Computed values

TiVB4 in #191, superlattice with a 2 + 2 repeat by r2SCAN+rVV10 => atomic volume 8.1 Å3/atom
MgAgAs-type LuNiSb by PET-OMAD-S (machine-learned potential) (remark: without LO-TO splitting) => ω_max(Γ) 184 cm^-1
GeTe3 in #123 by SevenNet-0 (machine-learned potential) => atomic volume 30.0 Å3/atom
Mg2Sn3 in #166 by DFT-HSE06 => theoretical band gap 0.00 eV
BaCu2InS4 in #23 by DFT-PBEsol => DOS near E_F (about ±0.2 eV) 0.388 states/eV per atom, Hill shear modulus 22.13 GPa, VRH Young's modulus 59.38 GPa, Poisson's ratio (Voigt–Reuss–Hill average) 0.342, longitudinal sound velocity v_l (polycrystalline) 4.328 km s⁻¹, polycrystalline transverse sound velocity 2.122 km s⁻¹
Cs2NaZnF6 in #225, at p = 16 GPa by vdW-DF-C09 (remark: doubtful: the average over energy may be far from the value at the Fermi level itself, and can even change the other way) => DOS near E_F (about ±0.2 eV) 1.448 states/eV per atom
W2RuPt in #47 by optB88-vdW => formation energy per atom -0.13 eV/atom
BaRhNiGa2 in #119 by PET-OMat-S (machine-learned potential) => formation energy per atom -0.45 eV/atom
Ga5N2P2Sb in #160 by PET-OMat-S (machine-learned potential) => lowest zone-centre optic mode frequency (negative when imaginary) 41.16 cm^-1
RbNaZn2As2 in #164 by PBE0 => theoretical band gap 1.86 eV
MoRe8 in #139 by DFT-PBEsol => atomic volume 14.7 Å3/atom
ZrTi2VGe2 in P4mm by HISS => theoretical band gap 0.00 eV
gamma-magnesium orthogermanate, under uniaxial strain of +2.4% in the [001] direction by DFT-PBEsol => elastic strain energy 3.543 meV/atom, longitudinal stress in uniaxial tension (+) or compression (−) 4.996 GPa
Ca2SeTe in P-6m2 by PBE0+SOC => theoretical E_g (direct) 3.830 eV
CaAg3Zn2 in P6/mmm by DFT (LDA) => theoretical band gap 0.00 eV
Co4ZrTaSi4 in Cmmm, +1.6% biaxial strain in the (001) plane by r2SCAN+SOC => atomic volume 13.1 Å3/atom
MgAs2 in #98, +1.8% shear deformation between [110] and [001] by DFT-PBEsol => elastic strain energy 0.537 meV/atom, shearing stress (τ) 0.405 GPa
CdZn4SeTe4 in R3m, +2.4% biaxial strain in the (10-10) plane by DFT-r2SCAN => elastic strain energy 8.939 meV/atom, mean in-plane stress σ_∥ (positive = tensile) 2.038 GPa
Ca2Mg3InZn6 in #107 by PET-OMAD-S (machine-learned potential) => formation energy per atom -0.13 eV/atom
V3As in #223, lattice fixed to that of V3P by DFT-r2SCAN (remark: doubtful: the average over energy may be far from the value at the Fermi level itself, and can even change the other way) => DOS near E_F (about ±0.2 eV) 0.491 states/eV per atom
ZrSnSe3Te in P3m1 by SCAN => DOS near E_F (about ±0.2 eV) 0.190 states/eV per atom
NbCr3 in Immm by MACE-MPA-0 (machine-learned potential) (remark: without LO-TO splitting) => ω_max(Γ) 301 cm^-1
TiTaMo2 in #216 by DFT-PBEsol => DOS near E_F (about ±0.2 eV) 1.066 states/eV per atom, Fermi-surface average of v_F 5.323 10⁵ m/s, Hill shear modulus 67.72 GPa, VRH Young's modulus 184.1 GPa, C11 330.4 GPa, C12 161.1 GPa
HgZn5S4Te2 in #146 by DFT-PBEsol => effective mass of electrons 0.11 m_0
KNa2TlBrCl3 in #6, (001) biaxial strain, ε = -3% by CAM-B3LYP => lowest zone-centre optic mode frequency (negative when imaginary) 47.73 cm^-1
HfTi2InB in #123 by r2SCAN+SOC => formation energy per atom -0.46 eV/atom
Li3MoO3F3 in #146 by HSE06+BSE => ground-state direct-exciton binding energy 2.990 eV, first bright exciton energy E_X 4.054 eV, n at 589 nm including e–h interaction 1.817
RuCu2Ag in #156 by PBEsol+SOC => theoretical band gap 0.00 eV
Sc2SbAs in #166 by optB88-vdW => formation energy per atom -1.24 eV/atom
K2HgTe2 in #139 by DFT (LDA) => theoretical band gap 1.21 eV
Ba2Zn4AlGaPb2 in #38 by DFT-r2SCAN (remark: without LO-TO splitting) => ω_max(Γ) 241 cm^-1
CaH4S2Br2 in C2/m by vdW-DF-cx => hole conductivity effective mass (directional harmonic mean) 1.155 m_0